DFT results

BaAu2As2 in C2/m; r2SCAN meta-GGA; C_abs/V of a small sphere in water (400–700 nm) 14 μm²/μm³; C_abs/V of a small sphere in water (700–1350 nm) 11 μm²/μm³